Simulation summary

| formula | case | method | remark | net growth per cycle (GPC) of Pt at 200 °C [atoms/nm²] |
|---|---|---|---|---|
| thermal ALD of Pt on Pt(111) from Pt(CH3)2(CO)2, then N2O | doses: 10 Pa for 2 s then 100 Pa for 10 s, with 5 s purges | a mean-field microkinetic model on optB88-vdW//rev-vdW-DF2 (worse than guessing on published processes) | this model missed its lab check; the model has no sink for the precursor's carbon, so any that stays limits growth; saturation is unsure, as dense layers rebuild the surface; self-limited growth, with solid C favoured; not yet steady | 3.1 |